Calculated properties

According to r2SCAN+U, Cu7V6O19 in No. 2 has a gain of a spin spiral over the lowest collinear order of 0.0 meV per magnetic atom, an angle from collinear of the spiral's nearest spins that turn of 0.00 ° and a twist of the spin spiral of 0 ° per nm.
According to r2SCAN+U, FeScW2O8 in No. 2 has a volume of 11 Å³/atom.
At the r2SCAN+rVV10 level, pyrite-type lead dioxide in No. 205 shows a density of 10.38 g/cm³, an energy above competing phases of 22 meV/atom, a cohesive energy of 3.94 eV/atom and a states at Fermi level of 0.04 per eV per atom. Experiment gives PbO2 (P42/mnm) a density of 9.38 g/cm³ (given as specific gravity) and a cohesive energy of 3.34 eV per atom (heats of formation).
According to r2SCAN, the (0001) face of ThB2C in No. 166 has a work function of 2.9 eV.
At the r2SCAN level, the (20-1) face of FeRh6B3 in No. 8 shows a surface energy of 2.2 J/m2.
At the r2SCAN+U level, ScTiO3 in R-3 shows an energy of formation of -3.5 eV/atom.
According to r2SCAN, TiTaRu2 in Fm-3m has a shear modulus of 92 GPa and a Young's modulus of 245 GPa.
At the r2SCAN+rVV10 level, the (10-1) surface of SiTeS in C2/m shows a surface energy of 0.1 J/m2.
According to the RPA on the volume (on r2SCAN's orbitals), YPaO4 in No. 141 has a volume by the RPA of 12.77 Å³ per atom.
According to r2SCAN, the (001) face of Au2RhIn in No. 123 has a surface energy of 1.1 J/m2.
At the r2SCAN level, the (312) surface of TiSb2 in I4/mcm shows a surface energy of 0.9 J/m2.
At the derived from DFT (r2SCAN) level, Ag4As2O5 in No. 52 shows a band gap of the r2SCAN run from which G0W0 starts of 2.13 eV.
According to G0W0@HSE06, holmium oxytelluride (Ho2O2Te) in No. 139 (remark: 4f levels left out) has a least direct gap by G0W0 from HSE06 of 3.64 eV and an excess of the least direct gap over the band gap by G0W0 from HSE06 of 1.32 eV.
At the r2SCAN level, ZrNb7 in R-3m shows an energy of formation of 0.0 eV/atom.
According to r2SCAN, cesium metaborate (CsBO2) in No. 167 has a density of 3.86 g/cm³, an energy above competing phases of -54 meV/atom and a cohesive energy of 5.57 eV/atom. When CsBO2 (cubic) is measured, the density is 3.7 g/cm³ (approximate).
At the r2SCANh level, SnGeO4 in Cmmm shows an energy of formation of -1.8 eV/atom.